| Formula | Space group | System | experiment | Functional | Result |
|---|---|---|---|---|---|
| Sc5SiTe5 | C2/m | - | - | r2SCAN+rVV10 | ρ 5.14 g/cm3; formation energy with respect to competing phases 33 meV per atom; cohesive energy of the solid 4.80 eV/atom; electronic density of states at the Fermi level N(E_F) 0.27 per eV per atom |
| LuCo3B2 | P6/mmm | - | - | r²SCAN | ρ 9.91 g/cm3; cohesive energy of the solid 5.59 eV/atom; electronic density of states at the Fermi level N(E_F) 0.342 per eV per atom |
| Sc5Bi4Se | R-3m | - | - | r²SCAN | ρ 7.36 g/cm3; formation energy with respect to competing phases 35 meV per atom; cohesive energy of the solid 4.19 eV/atom; electronic density of states at the Fermi level N(E_F) 0.28 per eV per atom |
| Ti6PtAu | Pm-3 | - | - | r²SCAN | ρ 8.71 g/cm3; formation energy with respect to competing phases 2 meV per atom; cohesive energy of the solid 5.19 eV/atom; electronic density of states at the Fermi level N(E_F) 0.74 per eV per atom |
| SrB2S4 | P21/c | - | - | r²SCAN | ρ 2.97 g/cm3; formation energy with respect to competing phases -18 meV per atom; cohesive energy of the solid 4.81 eV/atom |
| V8O | I4/mmm | - | - | r²SCAN | ρ 6.25 g/cm3; formation energy with respect to competing phases 11 meV per atom; cohesive energy of the solid 5.00 eV/atom; electronic density of states at the Fermi level N(E_F) 0.90 per eV per atom |
| manganese selenophosphate | R-3 | - | - | r2SCAN+rVV10 | ρ 4.58 g/cm3; formation energy with respect to competing phases -61 meV per atom; cohesive energy of the solid 3.53 eV/atom |
| La3Mg4Sn4 | Immm | NSP calculation | - | r²SCAN | ρ 5.39 g/cm3; cohesive energy of the solid 3.51 eV/atom; electronic density of states at the Fermi level N(E_F) 0.534 per eV per atom |
| Sr2(CN2)F2 | P-3m1 | - | - | r²SCAN | ρ 3.57 g/cm3; formation energy with respect to competing phases 7 meV per atom; cohesive energy of the solid 5.59 eV/atom |
| Ge3Se4 | P2_12_12_1 | - | - | r2SCAN+rVV10 | ρ 4.72 g/cm3; formation energy with respect to competing phases 78 meV per atom; cohesive energy of the solid 3.47 eV/atom |
| rock-salt titanium monocarbide | - | - | density 4.92 g/cm³ (face centered cubic) | PBEsol | ρ 5.03 g/cm3; formation energy with respect to competing phases -43 meV per atom; electronic density of states at the Fermi level N(E_F) 0.14 per eV per atom |
| AcSb | Fm-3m | - | - | r²SCAN | ρ 7.35 g/cm3; formation energy with respect to competing phases -356 meV per atom; cohesive energy of the solid 4.55 eV/atom |
| Rb2LiAlF6 | Fm-3m | - | - | r²SCAN | ρ 4.02 g/cm3; formation energy with respect to competing phases 20 meV per atom; cohesive energy of the solid 4.64 eV/atom |
| Ti4GeC2 | Cmcm | - | - | r²SCAN | ρ 5.30 g/cm3; formation energy with respect to competing phases 32 meV per atom; cohesive energy of the solid 6.29 eV/atom; electronic density of states at the Fermi level N(E_F) 0.44 per eV per atom |
| Li3WO4 | P-1 | - | - | r²SCAN | ρ 6.20 g/cm3; formation energy with respect to competing phases 43 meV per atom; cohesive energy of the solid 5.30 eV/atom |
| CuFe2V3O12 | P-1 | - | - | r2SCAN+U | ρ 3.73 g/cm3; formation energy with respect to competing phases 31 meV per atom |
| Al6Ge5 | R-3c | - | - | r2SCAN+rVV10 | ρ 3.97 g/cm3; formation energy with respect to competing phases 47 meV per atom; cohesive energy of the solid 3.84 eV/atom |
| wurtzite aluminium nitride | - | - | density 3.255 g/cm³, cohesive energy 5.76 eV per atom (heats of formation) | r²SCAN | ρ 3.27 g/cm3; formation energy with respect to competing phases -1623 meV per atom; cohesive energy of the solid 5.82 eV/atom |
| barium diazenide | C2/c | - | - | PBEsol | ρ 5.16 g/cm3; formation energy with respect to competing phases -228 meV per atom; electronic density of states at the Fermi level N(E_F) 0.46 per eV per atom |
| CuPt-type InGaP2 | - | - | - | r2SCAN+rVV10 | ρ 4.50 g/cm3; formation energy with respect to competing phases 41 meV per atom; cohesive energy of the solid 3.59 eV/atom |
| cubic Laves phase YCo2 | - | - | - | r²SCAN | ρ 7.44 g/cm3; formation energy with respect to competing phases 51 meV per atom; cohesive energy of the solid 4.61 eV/atom; electronic density of states at the Fermi level N(E_F) 1.05 per eV per atom |
| suanite (dimagnesium diborate) | - | - | density 2.91 g/cm³ (suanite, calculated from X-ray cell) | r²SCAN | ρ 2.91 g/cm3; formation energy with respect to competing phases -15 meV per atom; cohesive energy of the solid 6.18 eV/atom |
| CsAg3Se2 | C2/m | - | - | r²SCAN | ρ 6.43 g/cm3; formation energy with respect to competing phases -18 meV per atom; cohesive energy of the solid 2.93 eV/atom |
| Li5Ni2Fe5O12 | P2/m | - | - | r2SCAN+U | ρ 4.73 g/cm3; formation energy with respect to competing phases 28 meV per atom |